DFT results

Co4AgAl5 (space group P4/mmm), (110) surface, 6.0 Å film; HISS; density of states within about 0.2 eV of the Fermi level: 0.345 states/eV per atom
D022 Pd₃V (space group I4/mmm), molybdenum-for-vanadium substitution (Mo_V), substitution level 1/8; r2SCAN meta-GGA; substitution energy: 0.7 eV
S₃SbSi (space group R3̄); SevenNet-l3i5+D3(BJ) (machine-learned potential); volume: 22 Å³/atom
Ge2Mg2S3Te (space group Cm); mBJ; onset of strong absorption (10 per μm): 2.119 eV; reflectance at 589 nm: 39.37 %; refractive index at 589 nm: 4.323; extinction coefficient at 589 nm: 0.429; refractive index at 193 nm: 1.788; extinction coefficient at 193 nm: 1.893
NbIr2Cu, (100) film, about 8 Å thick ({110} on the underlying tetragonal axes), with Ag for the outermost Cu; HSE06 hybrid DFT; calculated band gap: 0.0 eV
ordered Al₂Sn₀.₅Si₀.₅Se (space group I4̄); HSE06 hybrid DFT; volume: 25 Å³/atom
GeO₄Ti (space group C2/m), (100) slab, 9.3 Å thick; DFT (PBEsol); electron affinity: 4.2 eV
defect stannite zinc gallium selenide, silicon-for-gallium substitution (Si_Ga), substitution level 1/10; SevenNet-l3i5 (machine-learned potential); substitution energy: 0.7 eV